Simulation summary

PdInSn (R3m), at the lattice parameters of AgInSn by DFT (r2SCAN) → mean distance to the nearest neighbour 2.815 Å, mean distance from the Pd site to its 12 nearest neighbours 3.079 Å
Zr2TiSn2Se10 (P3m1), uniaxially strained by -2.4% along [1-100], zero transverse strain by r2SCAN+D3(BJ) → energy relative to the unstrained cell 5.808 meV/atom, uniaxial stress, positive in tension -3.031 GPa
CrAu3 (Pm-3m) by DFT-PBEsol → density of states within about 0.2 eV of the Fermi level 0.484 states/eV per atom, mean Fermi velocity 4.842 10⁵ m/s, spin polarisation near the Fermi level 3.59 %, shear modulus (Hill average) 25.80 GPa, Young's modulus (Hill average) 73.40 GPa, elastic constant C11 176.3 GPa
C10H16N2O2 (P-1), at 1 GPa by BEEF-vdW (remark: doubtful) → hole mass (harmonic mean over directions) 7.685 m_e
TaPd (Pm-3m) by EAM (force field) (remark: without LO-TO splitting) → highest zone-center phonon frequency 165 cm⁻¹
iron monoaluminide (Pnma) by DFT-PBEsol → net magnetic moment 0.92 μB per atom
Y2Ag2ZrTiS8 (C2/m) by SCAN0 → computed band gap 2.02 eV
Co3Ni2Cu2 (R3m) by DFT (r2SCAN) → lattice constant a 2.475 Å, lattice constant c 43.12 Å, density 9.174 g/cm³, mean distance to the nearest neighbour 2.459 Å, shortest distance from Cu to its first shell of neighbours 2.475 Å, longest distance from Cu to its first shell of neighbours 2.557 Å
Ba2PtO2F2 (I4/mmm) by DFT (r2SCAN) → volume 17.4 Å³ per atom
FeAuAs4 (P2/m) by DFT-PBEsol → formation energy -0.15 eV per atom
Ti4PtAl5 (P4/mmm) by hybrid DFT (HSE06) → computed band gap 0.00 eV
As2TeO6 (Cmce) by hybrid DFT (HSE06) → onset of strong absorption (10 per μm) 3.703 eV, reflectance at 589 nm 15.42 %, refractive index at 589 nm 2.293, extinction coefficient at 589 nm 0.018, refractive index at 193 nm 2.187, extinction coefficient at 193 nm 0.949
In4BiAs2Sb (C222), ordered C222 structure by MACE-MPA-0 (machine-learned potential) → formation energy -0.12 eV per atom
La5Y3Sb8 (R-3m) by vdW-DF3-opt1 → formation energy -1.26 eV per atom
Pb4CdTe5 (P-6m2) by DFT (r2SCAN) → computed smallest direct gap 0.901 eV
ZnGeH6 (R-3) by DFT-PBEsol → volume 10.2 Å³ per atom